crystal; system; method; remark; result
amorphous SiO2 surface with an OH density of 4.1 nm⁻²; "reaction O-H* + MoCl5 → O-MoCl4* + HCl at a full inhibitor layer of 1,3-dimethylimidazol-2-ylidene (bound by IMe + H* → C5H9N2*; 0.7 per nm²), 1.45 nm² cell"; optB88-vdW//r2SCAN+rVV10; "not checked against measurements; one patch of a glass that a learned potential made; the slab has a lower form"; "TS energy relative to separated reactants -0.34 eV; surface reaction barrier starting from the adsorbed state 1.80 eV; change in transition-state energy due to the inhibitor (inhibited − uninhibited, most favorable site on each) 0.28 eV; reaction energy from the separated reactants to the adsorbed products -0.55 eV; overall energy change of reaction from isolated reactants to isolated products -0.56 eV"
clean Ru(0001); "reaction RuCp2 → C10H9Ru* + H* (by C-H scission; RuCp2 = bis(cyclopentadienyl)ruthenium) at a full inhibitor layer of butylphosphonic acid (bound by BuPO3H2 → PC4H10O3* + ½ H2; 5.7 per nm²), less one molecule per cell,, 1.57 nm² cell"; r2SCAN+rVV10; "not checked against measurements; an unconfirmed saddle; the reference layer relaxed to a lower form; the top may be a constrained point on the way into the layer"; "TS energy relative to separated reactants 1.48 eV; surface reaction barrier starting from the adsorbed state 2.01 eV; change in transition-state energy due to the inhibitor (inhibited − uninhibited, most favorable site on each) 3.56 eV"